| compound | case | method | remark | result |
|---|---|---|---|---|
| clean Cu(111) surface | reaction HfCl4 → HfCl3* + Cl* at a full inhibitor layer of CF3COOH (bound by CF3COOH → C2O2F3* + ½ H2; 6.1 per nm²), slab cell with a surface area of 1.48 nm² | optB88-vdW//r2SCAN+rVV10 | not checked against measurements; the inhibitors move aside, over an unknown barrier; the top may be a constrained point on the way into the layer | transition-state energy referenced to the reactants at infinite separation 1.54 eV; ΔE‡ (from the adsorbed state) 2.03 eV; change in transition-state energy on inhibition, inhibited minus uninhibited, most favourable site on each surface 2.25 eV |
| clean TiN(100) surface | reaction Mo(MeCp)(CO)2(NO) → O* + C8H7MoNO2* (Mo(MeCp)(CO)2(NO) = dicarbonyl(methylcyclopentadienyl)(nitrosyl)molybdenum) at a full inhibitor layer of butanethiol (bound by BuSH → C4H9S* + ½ H2; 5.6 per nm²), less one molecule per cell,, slab cell with a surface area of 1.78 nm² | rev-vdW-DF2//r2SCAN+rVV10 | not checked against measurements; an unconfirmed saddle; the reference layer relaxed to a lower form | transition-state energy referenced to the reactants at infinite separation 1.82 eV; ΔE‡ (from the adsorbed state) 2.30 eV; change in transition-state energy on inhibition, inhibited minus uninhibited, most favourable site on each surface 3.57 eV |
| clean Ru(0001) surface | reaction Ru(cymene)(chd) → C16H21Ru* + H* (by C-H scission; Ru(cymene)(chd) = (1,3-cyclohexadiene)(p-cymene)ruthenium) at a full inhibitor layer of acetic acid (bound by AcOH → C2H3O2* + ½ H2; 7.6 per nm²), slab cell with a surface area of 1.57 nm² | optB88-vdW//r2SCAN+rVV10 | not checked against measurements; from a constrained structure, not a true saddle; the inhibitors move aside, over an unknown barrier | transition-state energy referenced to the reactants at infinite separation 4.21 eV; ΔE‡ (from the adsorbed state) 4.96 eV; change in transition-state energy on inhibition, inhibited minus uninhibited, most favourable site on each surface 5.96 eV |
| amorphous HfO2 | reaction Hf-O + NH3 → Hf-NH2 + H-O of one molecule with one Hf-O bond, lowest found in a search over such bonds | r2SCAN on r2SCAN+rVV10 geometries | barely checked against measurements; a learned potential made the glass; probably about 0.2 eV too low, to judge by coupled cluster on molecules; the search is unsure in glasses with a metal; the attacked bond doesn't fully break | relative TS energy ΔETS (w.r.t. the gas-phase reactant and guest-free glass) 0.39 eV |
| monoclinic ZrO2(-111), hydroxylated (4.5 bridging OH per nm²) | reaction O-H* + Ru(EtCp)2 → O-Ru(EtCp)* + EtCpH (Ru(EtCp)2 = bis(ethylcyclopentadienyl)ruthenium) at a full inhibitor layer of trimethoxy(propyl)silane (bound by Si(nPr)(OMe)3 + H* → SiC5H13O2* + CH4O; 2.3 per nm²), less one molecule per cell,, slab cell with a surface area of 1.33 nm² | rev-vdW-DF2//r2SCAN+rVV10 | not checked against measurements | transition-state energy referenced to the reactants at infinite separation 2.02 eV; ΔE‡ (from the adsorbed state) 3.04 eV; change in transition-state energy on inhibition, inhibited minus uninhibited, most favourable site on each surface 1.13 eV; energy change of reaction from isolated reactants to adsorbed products 1.47 eV; ΔE, separated reactants → separated products 0.99 eV |
| Cu2O(100) with bridging OH at an areal density of 5.6/nm², standing in for copper's native oxide | reaction [C2H3O2]* + Ru(tmm)(CO)3 → [C2H3O2]Ru(tmm)(CO)2* + CO (Ru(tmm)(CO)3 = tricarbonyl(trimethylenemethane)ruthenium) at a full inhibitor layer of acetic acid (bound by AcOH + OH* → C2H3O2* + H2O; 5.6 per nm²), less one molecule per cell,, slab cell with a surface area of 1.43 nm² | optB88-vdW//r2SCAN+rVV10 | not checked against measurements; an unconfirmed saddle | transition-state energy referenced to the reactants at infinite separation 1.24 eV; ΔE‡ (from the adsorbed state) 2.10 eV |
| a-SiO2 slab with 4.1 surface OH per nm² | reaction O-H* + Hf(NMe2)4 → O-Hf(NMe2)3* + HNMe2 (Hf(NMe2)4 = tetrakis(dimethylamido)hafnium) at a full inhibitor layer of butanoic acid (bound by nPrCOOH + OH* → C4H7O2* + H2O; 3.4 per nm²), less one molecule per cell,, slab cell with a surface area of 1.45 nm² | r2SCAN+rVV10 | not checked against measurements; from a constrained structure, not a true saddle; one patch of a glass that a learned potential made; the slab has a lower form; the true top may be higher | transition-state energy referenced to the reactants at infinite separation -0.84 eV; ΔE‡ (from the adsorbed state) 0.19 eV |
| clean W(110) surface | reaction Mo(NtBu)2(NMe2)2 → Mo(NtBu)(NMe2)2* + NtBu* (Mo(NtBu)2(NMe2)2 = bis(tert-butylimido)bis(dimethylamido)molybdenum) at a full inhibitor layer of pyridine (bound by pyridine → C5H4N* + ½ H2; 4.7 per nm²), slab cell with a surface area of 1.48 nm² | r2SCAN+rVV10 | not checked against measurements; a surface atom is drawn up, over an unknown barrier; from a constrained structure, not a true saddle | transition-state energy referenced to the reactants at infinite separation 5.65 eV; ΔE‡ (from the adsorbed state) 6.39 eV; change in transition-state energy on inhibition, inhibited minus uninhibited, most favourable site on each surface 10.83 eV |
| amorphous Si3N4 with 4.3 NH2 and 4.3 NH per 100 Å² of surface | reaction N-[C6H12BO2]* + MoCl5 → N-MoCl4* + [C6H12BO2]Cl at a full inhibitor layer of pinacolborane (bound by HBpin + H* → BC6H12O2* + H2; 1.7 per nm²), less one molecule per cell,, slab cell with a surface area of 1.16 nm² | HSE06-D3(BJ)//r2SCAN+rVV10 | not checked against measurements; its edge-sharing tetrahedra may be unusually reactive; one patch of a glass that a learned potential made; the slab has a lower form | transition-state energy referenced to the reactants at infinite separation 1.61 eV; ΔE‡ (from the adsorbed state) 3.28 eV; energy change of reaction from isolated reactants to adsorbed products -1.43 eV; ΔE, separated reactants → separated products -1.03 eV |
| porous organosilica glass (SiCOH) with Me/Si = 2/3 (simulation cell: Si27C18O45H54) | reaction Si-O + NH3 → Si-NH2 + H-O of one molecule with one Si-O bond, arithmetic mean across 3 typical bonds | r2SCAN on r2SCAN+rVV10 geometries | barely checked against measurements; the glass is a bond-switching model; probably about 0.2 eV too low, to judge by coupled cluster on molecules | relative TS energy ΔETS (w.r.t. the gas-phase reactant and guest-free glass) 1.76 eV; E_act with respect to the molecule's most favorable state next to the bond 1.77 eV |
| clean Mo(110) surface | reaction [C2H3O]* + Ru(EtCp)2 → EtCp* + [C2H3O]Ru(EtCp)* (Ru(EtCp)2 = bis(ethylcyclopentadienyl)ruthenium) at a full inhibitor layer of acetic acid (bound by AcOH → C2H3O* + O* + ½ H2; 3.9 per nm²), slab cell with a surface area of 1.54 nm² | optB88-vdW//r2SCAN+rVV10 | not checked against measurements; an unconfirmed saddle; its electronic state is in doubt | transition-state energy referenced to the reactants at infinite separation 1.87 eV; ΔE‡ (from the adsorbed state) 3.06 eV |
| a-Ta2O5 slab with 4.7 surface OH per nm² | reaction O-H* + MoCl5 → O-MoCl4* + HCl at a full inhibitor layer of ethanol (bound by EtOH + OH* → C2H5O* + H2O; 4.7 per nm²), less one molecule per cell,, slab cell with a surface area of 1.27 nm² | optB88-vdW//r2SCAN+rVV10 | not checked against measurements; a surface atom is drawn up, over an unknown barrier; one patch of a glass that a learned potential made; the slab has a lower form; the top may be a constrained point on the way into the layer | transition-state energy referenced to the reactants at infinite separation -0.32 eV; change in transition-state energy on inhibition, inhibited minus uninhibited, most favourable site on each surface 1.79 eV |
| amorphous Al2O3 with 7.2 OH per nm² | reaction Mo(C6H6)2 → Mo(C6H6)* + C6H6, 1.11 nm² cell | r2SCAN+rVV10 | this method missed its lab check on barriers; a higher saddle may lie on the way; a lower path may exist; a structure isn't fully relaxed; one patch of a glass that a learned potential made; the slab has a lower form | transition-state energy referenced to the reactants at infinite separation 0.91 eV |
| model Ru native oxide: disordered RuO2 overlayer on Ru(0001), 3.8 OH per nm² | reaction [C6H6N]* + HfCl4 → Cl* + [C6H6N]HfCl3 at a full inhibitor layer of aniline (bound by aniline + OH* → C6H6N* + H2O; 3.8 per nm²), slab cell with a surface area of 1.57 nm² | r2SCAN+rVV10 | not checked against measurements; from a constrained structure, not a true saddle; one patch of a glass that a learned potential made; the products lie above the transition state | transition-state energy referenced to the reactants at infinite separation 0.29 eV |